Simulation summary

Task: estimate the MACE-MPA-0+D3(BJ) (machine-learned potential) result for NbO5Ta [P1].
Answer: formation energy from the elements -2.80 eV per atom

Q: What does GGA-PBE give for CNRuW [P3m1] (remark: doubtful: it includes the strain energy of another functional's geometry)?
A: The formation energy from the elements is 0.02 eV per atom.

Task: estimate the GGA-PBEsol result for Co4Rh [R-3m].
Answer: formation energy from the elements 0.08 eV per atom

Task: estimate the PET-OMat-S (machine-learned potential) result for CuS2Zn [P-4m2].
Answer: formation energy from the elements -0.46 eV per atom

Q: What does GGA-PBE give for AlScSi2O7 [C2] (remark: doubtful: it includes the strain energy of another functional's geometry)?
A: The formation energy from the elements is -2.97 eV per atom.

Q: What does GGA-PBE give for In3Sn [Cm] (remark: doubtful: it includes the strain energy of another functional's geometry)?
A: The formation energy from the elements is 0.09 eV per atom.

Q: What does PBE+U give for Cr3NbO9Rb [Pmn21]?
A: The formation energy from the elements is -2.28 eV per atom.

Task: estimate the GGA-PBEsol result for GeHfMg2O6 [R3].
Answer: formation energy from the elements -2.67 eV per atom

Task: estimate the PET-MAD-S 1.6+D3(BJ) (machine-learned potential) result for AgKTe [P4/nmm].
Answer: formation energy from the elements -0.76 eV per atom

Task: estimate the GGA-PBE result for Cr2N2NbTa [P4mm] (remark: doubtful).
Answer: formation energy from the elements -0.78 eV per atom

Task: estimate the MACE-MPA-0 (machine-learned potential) result for HfO6SnZn2 [R3].
Answer: formation energy from the elements -2.24 eV per atom

Q: What does MACE-MPA-0 (machine-learned potential) give for rutile SnO2 [P42/mnm] (started as rutile)?
A: The formation energy from the elements is -1.82 eV per atom.
Experimentally, it has a formation enthalpy of -580.7 kJ/mol (tetragonal, 298 K).